At the r2SCAN level, the (101) surface plane of Zr4HfC5 (I4/mmm) (terminated by a half-occupied layer of Zr over C, Zr, C and Hf) shows a work function of 3.32 eV.